Simulation summary

Calculations on La2Fe2AlSiC (Cm) with PET-OMat-S (machine-learned potential) yield a G_VRH of 42.82 GPa, a VRH Young's modulus of 108.6 GPa, a highest Γ-point phonon frequency of the simulation cell of 809.4 cm-1, a ΔH_mix relative to La2Fe2Al2C (C2/m) and La2Fe2Si2C (C2/m) of -2.900 meV per atom, a Voigt-Reuss-Hill Poisson ratio ν_VRH of 0.268 and a longitudinal sound speed in the polycrystalline material of 4.787 km s⁻¹.
With SevenNet-l3i5 (machine-learned potential), we obtain for SrHOBr (P6_3mc) a G_VRH of 14.61 GPa, a VRH Young's modulus of 38.21 GPa, an elastic stiffness c11 of 59.83 GPa, an elastic stiffness c12 of 26.07 GPa, an elastic stiffness c13 of 18.17 GPa and an elastic stiffness c33 of 54.68 GPa.
Calculations on ordered In0.4Al0.6As0.4Sb0.6 (R3m) with PBEsol yield a G_VRH of 28.04 GPa, a VRH Young's modulus of 71.79 GPa, an elastic stiffness c11 of 97.31 GPa, an elastic stiffness c12 of 35.59 GPa and an elastic stiffness c13 of 30.12 GPa.
Calculations on In2SbAs (P-4m2) with PBEsol yield a G_VRH of 22.38 GPa, a VRH Young's modulus of 58.21 GPa, an elastic stiffness c11 of 82.74 GPa, an elastic stiffness c12 of 25.04 GPa, an elastic stiffness c13 of 38.61 GPa and an elastic stiffness c33 of 67.45 GPa.
With PET-OMat-S (machine-learned potential), we obtain for Co3PtAl4 (R3) a G_VRH of 71.14 GPa, a VRH Young's modulus of 186.1 GPa, a highest Γ-point phonon frequency of the simulation cell of 393.4 cm-1, a ΔH_mix relative to PtAl (P213) and CoAl (P213) of 7.321 meV per atom, a Voigt-Reuss-Hill Poisson ratio ν_VRH of 0.308 and a longitudinal sound speed in the polycrystalline material of 5.758 km s⁻¹.
With PET-OMat-S (machine-learned potential), we obtain for InGaAsBi (P-4m2) a G_VRH of 19.97 GPa, a VRH Young's modulus of 51.32 GPa, an elastic stiffness c11 of 67.56 GPa, an elastic stiffness c12 of 20.45 GPa, an elastic stiffness c13 of 31.13 GPa and an elastic stiffness c33 of 56.87 GPa.
With PET-MAD-S 1.6+D3(BJ) (machine-learned potential), we obtain for ordered Mg0.25Cd0.25Zn0.5Te (P-42m) a G_VRH of 18.22 GPa, a VRH Young's modulus of 48.02 GPa, an elastic stiffness c11 of 57.59 GPa, an elastic stiffness c12 of 35.86 GPa, an elastic stiffness c13 of 36.35 GPa and an elastic stiffness c33 of 62.63 GPa.
Calculations on LaAg5F8 (I-4m2) with PBEsol yield a G_VRH of 9.81 GPa, a VRH Young's modulus of 28.16 GPa, an elastic stiffness c11 of 77.17 GPa, an elastic stiffness c12 of 58.41 GPa and an elastic stiffness c13 of 72.65 GPa.
Calculations on BaSrInGaAl2 (Imm2) with PET-OMat-S (machine-learned potential) yield a G_VRH of 18.02 GPa, a VRH Young's modulus of 44.98 GPa, a highest Γ-point phonon frequency of the simulation cell of 239.3 cm-1, a ΔH_mix relative to BaSrGa2Al2 (P4mm) and BaSrIn2Al2 (P4mm) of 0.640 meV per atom, a Voigt-Reuss-Hill Poisson ratio ν_VRH of 0.248 and a longitudinal sound speed in the polycrystalline material of 3.487 km s⁻¹.
Calculations on NaCuS (P4/nmm) with PET-OMAD-S (machine-learned potential) yield a G_VRH of 27.23 GPa, a VRH Young's modulus of 69.10 GPa, an elastic stiffness c11 of 102.6 GPa, an elastic stiffness c12 of 20.31 GPa, an elastic stiffness c13 of 32.00 GPa and an elastic stiffness c33 of 75.53 GPa.
With PBEsol, we obtain for ZnBi2ZrO6 (R3) a G_VRH of 26.21 GPa, a VRH Young's modulus of 72.28 GPa, an elastic stiffness c11 of 187.6 GPa, an elastic stiffness c12 of 119.7 GPa and an elastic stiffness c13 of 52.69 GPa.
Calculations on Cd3HgS3Te (P3m1) with Stillinger-Weber (force field) yield a G_VRH of 29.01 GPa, a VRH Young's modulus of 74.48 GPa, an elastic stiffness c11 of 96.83 GPa, an elastic stiffness c12 of 38.95 GPa, an elastic stiffness c13 of 35.43 GPa and an elastic stiffness c33 of 103.7 GPa.
Calculations on In6P2As3Sb (P3m1) with PET-MAD-S 1.6 (machine-learned potential) yield a G_VRH of 25.68 GPa, a VRH Young's modulus of 66.87 GPa, an elastic stiffness c11 of 91.43 GPa, an elastic stiffness c12 of 41.35 GPa, an elastic stiffness c13 of 32.35 GPa and an elastic stiffness c33 of 111.8 GPa.
With PET-OMAD-S (machine-learned potential), we obtain for LaRhTe (F-43m) a G_VRH of 39.67 GPa, a VRH Young's modulus of 105.1 GPa, an elastic stiffness c11 of 177.2 GPa, an elastic stiffness c12 of 61.03 GPa, an elastic stiffness c44 of 30.61 GPa and a Voigt-Reuss-Hill Poisson ratio ν_VRH of 0.324.
Calculations on HfZr2Pd (P4/mmm) with PET-OMat-S (machine-learned potential) yield a G_VRH of 39.68 GPa, a VRH Young's modulus of 106.6 GPa, an elastic stiffness c11 of 167.7 GPa, an elastic stiffness c12 of 79.06 GPa, an elastic stiffness c13 of 101.7 GPa and an elastic stiffness c33 of 123.3 GPa.
Calculations on In4Bi3Sb (P-43m) with PET-OMAD-S (machine-learned potential) yield a G_VRH of 16.56 GPa, a VRH Young's modulus of 43.43 GPa, a highest Γ-point phonon frequency of the simulation cell of 160.4 cm-1, a ΔH_mix relative to InSb (F-43m) and InBi (F-43m) of 3.291 meV per atom, a Voigt-Reuss-Hill Poisson ratio ν_VRH of 0.311 and a longitudinal sound speed in the polycrystalline material of 2.988 km s⁻¹.
With PET-MAD-S 1.6 (machine-learned potential), we obtain for ordered InP0.2As0.4Sb0.4 (R3m) a G_VRH of 23.38 GPa, a VRH Young's modulus of 60.89 GPa, an elastic stiffness c11 of 85.58 GPa, an elastic stiffness c12 of 35.23 GPa, an elastic stiffness c13 of 30.87 GPa and an elastic stiffness c33 of 97.32 GPa.
With GFN1-xTB (tight binding), we obtain for CGe4Si (P3m1) a G_VRH of 13.34 GPa, a VRH Young's modulus of 38.13 GPa, an elastic stiffness c11 of 104.7 GPa, an elastic stiffness c12 of 97.92 GPa, an elastic stiffness c13 of 59.31 GPa and an elastic stiffness c33 of 165.6 GPa.
With PBEsol, we obtain for SnPbGe3Si3 (Pm) a G_VRH of 37.63 GPa, a VRH Young's modulus of 93.84 GPa, a highest Γ-point phonon frequency of the simulation cell of 355.2 cm-1, a ΔH_mix relative to Sn2Ge3Si3 (Amm2) and Pb2Ge3Si3 (Amm2) of 2.139 meV per atom, a Voigt-Reuss-Hill Poisson ratio ν_VRH of 0.247 and a longitudinal sound speed in the polycrystalline material of 4.630 km s⁻¹.
With SevenNet-0 (machine-learned potential), we obtain for KAgTe (P6_3/mmc) a G_VRH of 9.47 GPa, a VRH Young's modulus of 24.53 GPa, an elastic stiffness c11 of 53.76 GPa, an elastic stiffness c12 of 31.87 GPa, an elastic stiffness c13 of 6.90 GPa and an elastic stiffness c33 of 18.70 GPa.
With PBEsol, we obtain for TlCdRhCl6 (P312) a G_VRH of 7.99 GPa, a VRH Young's modulus of 21.39 GPa, an elastic stiffness c11 of 43.21 GPa, an elastic stiffness c12 of 24.85 GPa and an elastic stiffness c13 of 15.15 GPa.
With SevenNet-l3i5+D3(BJ) (machine-learned potential), we obtain for Na2TaBiO6 (R3) a G_VRH of 53.90 GPa, a VRH Young's modulus of 142.3 GPa, an elastic stiffness c11 of 233.2 GPa, an elastic stiffness c12 of 87.08 GPa, an elastic stiffness c13 of 94.19 GPa and an elastic stiffness c33 of 177.6 GPa.
With LDA, we obtain for Cd2HgZnTe4 (Pm) a G_VRH of 16.99 GPa, a VRH Young's modulus of 45.53 GPa, a highest Γ-point phonon frequency of the simulation cell of 173.1 cm-1, a ΔH_mix relative to Cd3ZnTe4 (Amm2) and Hg3ZnTe4 (Amm2) of 0.682 meV per atom, a Voigt-Reuss-Hill Poisson ratio ν_VRH of 0.340 and a longitudinal sound speed in the polycrystalline material of 3.285 km s⁻¹.
With PET-OMat-S (machine-learned potential), we obtain for Co4Al3Si (Im-3m) a G_VRH of 79.81 GPa, a VRH Young's modulus of 209.6 GPa, a highest Γ-point phonon frequency of the simulation cell of 396.9 cm-1, a ΔH_mix relative to CoSi (Pm-3m) and CoAl (Pm-3m) of -31.40 meV per atom, a Voigt-Reuss-Hill Poisson ratio ν_VRH of 0.313 and a longitudinal sound speed in the polycrystalline material of 6.809 km s⁻¹.